IrIn2BiO8 [Cmmm], (010) surface, 3.5 Å film; optB88-vdW (remark: not the ground state); maximum spin magnetic moment on a single atom 0.816 μ_B